We ran phonons alone in r2SCAN, at 300 K on Ti3CN2 (C2/c) and found that its mean free path of conduction electrons at room temperature with the r2SCAN meta-GGA is 6.5 nm.
We ran DFT-r2SCAN on the (211) surface of AgCdAuGeTe4 (I-4) and found that its surface energy γ is 0.27 J m⁻².
When trigonal Hf(SeO3)2 (P-3, trigonal) is calculated with r2SCAN+rVV10, the net magnetic moment μ is 0.00 Bohr magnetons per atom.
When cubic Cs3RbAuCl3 (Pm-3m, cubic) (temperature: 600, bands: hse06, doping: 21) is calculated with r2SCAN's bands fitted to HSE06's (with spin-orbit coupling), the signed HSE06+SOC energy gap of the underlying bands (negative = overlap) is 3.14 eV.
We ran DFT-r2SCAN on rhombohedral Sc2MgTiB4N2 (R-3m, rhombohedral) and found that its bulk modulus K is 192 GPa.
We ran DFT-HSE06 on monoclinic HfSnO4 (P21/c, monoclinic) and found that its maximum directional lattice thermal conductivity κ_lat at room temperature (BTE with HSE06 force constants) is 13.36 W m⁻¹ K⁻¹.
When rhombohedral Hf4CuAl4C7 (R-3m, rhombohedral) is calculated with DFT-r2SCAN, the theoretical density is 8.30 g/cm³, the atomization energy per atom is 6.66 eV/atom and the DOS(EF) is 0.09 per eV per atom.
We ran DFT-r2SCAN on the (001) surface of Ni2Cu4Ga6Al3 (P4/mmm) (no spin) and found that its workfunction is 4.73 eV.
When rhombohedral TcMn3Si4 (R3, rhombohedral) is calculated with DFT-r2SCAN, the ΔHf is -0.39 eV/atom.
When monoclinic Ga2SnV4O10F2 (Cm, monoclinic) is calculated with r2SCAN+U (remark: the magnetic order is undecided), the net magnetic moment μ is 0.21 Bohr magnetons per atom.
We ran DFT-r2SCAN on monoclinic K2GdScS4 (P2/m, monoclinic) and found that its theoretical density is 3.43 g/cm³, its decomposition energy (negative if stable) is 17 meV atom⁻¹ and its atomization energy per atom is 4.76 eV/atom.
We ran DFT-r2SCAN on the (01-12) trigonal ScTi2Ru3 surface (P-3m1, trigonal) and found that its surface energy γ is 2.57 J m⁻².
We ran r2SCAN+U on trigonal Lu3Cu6ScIn2O12 (P-31m, trigonal) and found that its rigidity modulus is 39 GPa and its E is 107 GPa.
When monoclinic CrNbO4 (C2/m, monoclinic) is calculated with r2SCAN+U, the ΔHf is -2.75 eV/atom.
We ran r2SCAN+rVV10 on tetragonal Na2MgBi2 (P4/nmm, tetragonal) and found that its cell volume per atom is 29.0 Å^3/atom.
We ran PBEsol+U+V on corundum-type V2O3 (element: V) and found that its average linear-response Hubbard U is 6.08 eV, its mean linear-response V (metal–ligand) is 1.12 eV and its d-orbital contribution to the valence band maximum from PBEsol+U+V is 50 %.
When monoclinic BeIn4Se7 (C2, monoclinic) is calculated with DFT-r2SCAN, the ΔHf is -0.73 eV/atom.
When tetragonal Mn2FeH5 (P4/nmm, tetragonal) is calculated with DFT-r2SCAN, the highest magnetic moment on any atom is 3.93 μ_B, the μ0M is 0.00 T, the magnitude of the spin polarization at the Fermi level is 0.00 % and the magnetic energy difference ΔE = E_other − EFM (lowest-energy other order) is -69 meV per magnetic atom.
We ran DFT-r2SCAN on Fe3Co3Ni2 (R-3m) and found that its rigidity modulus is 87 GPa and its E is 228 GPa.
We ran linear response in r2SCAN on hexagonal TmZnGa (P63mc, hexagonal) and found that its electron-phonon mass enhancement parameter λ is 0.10.
When tetragonal AlBN2 (I-42d, tetragonal) (temperature: 300, grain: 20) is calculated with DFT-r2SCAN, the maximum directional lattice thermal conductivity at room temperature from the Boltzmann transport equation with r2SCAN is 120.11 W m⁻¹ K⁻¹, the lattice contribution to the thermal conductivity at room temperature (directional average, single isotope per element, r2SCAN + BTE) is 115.83 W m⁻¹ K⁻¹, the Γ_4ph/Γ_total of heat-carrying phonons at room temperature (r2SCAN, BTE) is 1.0 %, the κ-weighted median phonon MFP (r2SCAN, BTE, 300 K) is 143.9 nm, the r2SCAN-BTE κl ∥ a at room temperature is 120.11 W m⁻¹ K⁻¹ and the b-axis lattice thermal conductivity at room temperature from the Boltzmann transport equation with r2SCAN is 120.11 W m⁻¹ K⁻¹.
When trigonal CoGeTe4 (P-3m1, trigonal) is calculated with r2SCAN+D4, the theoretical density is 7.03 g/cm³, the decomposition energy (negative if stable) is 92 meV atom⁻¹ and the DOS(EF) is 0.60 per eV per atom.
When trigonal Zn3Si4H4Br6 (P-3m1, trigonal) is calculated with r2SCAN+rVV10 with independent particles and HSE06's gap, at long wavelengths, the long-wavelength birefringence in the independent-particle approximation is 0.260 and the n(0) (IPA) is 2.16.
We ran DFT-HSE06 on orthorhombic TaIrSi (Pnma, orthorhombic) (NSP calculation) and found that its theoretical density is 15.24 g/cm³.
We ran r2SCANh on orthorhombic Lu2Ge2O7 (Fdd2, orthorhombic) (remark: without LO-TO splitting) and found that its ω_max(Γ) is 980 cm-1.
When Ca3MgTa2N6 (C2/m) (carriers: electrons, per-atom: 0.05) is calculated with DFT-r2SCAN, the SC transition temperature (r2SCAN, electron-doped, 0.05 e⁻/atom) is 3.2 K, the superconducting Tc from an anisotropic r2SCAN calculation with 0.05 extra electrons/atom is 3.2 K, the e-ph coupling parameter for 0.05 excess electrons per atom using the r²SCAN functional is 0.57 and the logarithmic moment ω_log of the r2SCAN Eliashberg spectral function at a doping level of 0.05 e⁻/atom is 18.9 meV.
We ran r2SCAN+rVV10 with the gap of HSE06, with independent particles on RuIr4Te6Se4 (C2/m) and found that its Im(ñ) of the film at 365 nm is 2.41 and its optical constant n of the film at a wavelength of 365 nm is 3.91.
When tetragonal BeZrN2 (I-42d, tetragonal) is calculated with DFT-r2SCAN, the net magnetic moment μ is 0.00 Bohr magnetons per atom.
When rhombohedral Sc2B2Se (R-3m, rhombohedral) (spin-orbit: if heavy) is calculated with DFT-r2SCAN, the phonon-limited resistivity at room temperature along the most conductive direction (r2SCAN, with any spin-orbit correction) is 24.00 micro-ohm cm, the r2SCAN electrical resistivity anisotropy ratio (max/min, including any SOC correction) is 1.31, the resistivity due to phonon scattering at 77 K, calculated with Ziman's formula is 1.20 micro-ohm cm, the temperature coefficient of the phonon-limited resistivity at room temperature (r2SCAN, with any spin-orbit correction) is 0.494 % per K, the r2SCAN Drude scattering time τ of electrons at room temperature, including any SOC correction is 15.8 fs and the Drude plasma energy at the r2SCAN level, with any correction for the spin-orbit interaction is 3.45 eV.
When cubic Sc2InS4 (Fd-3m, cubic) is calculated with r2SCAN, quasi-harmonic to first order, the r2SCAN-calculated average linear thermal expansivity at room temperature is 15.0 ×10⁻⁶ K⁻¹, the average linear thermal expansion coefficient from 300 to 1000 K calculated with r2SCAN is 15.9 ×10⁻⁶ K⁻¹, the average Grüneisen parameter at room temperature (r2SCAN) is 1.57 and the (∂P/∂T)_V at room temperature (r2SCAN) is 2.65 MPa/K.
We ran DFT-r2SCAN on cubic Ta3MnFe8Al4 (Pm-3m, cubic) and found that its ΔHf is -0.21 eV/atom.
When rhombohedral Th2Ni2InBi (R3m, rhombohedral) is calculated with DFT-r2SCAN, the net magnetic moment μ is 0.00 Bohr magnetons per atom.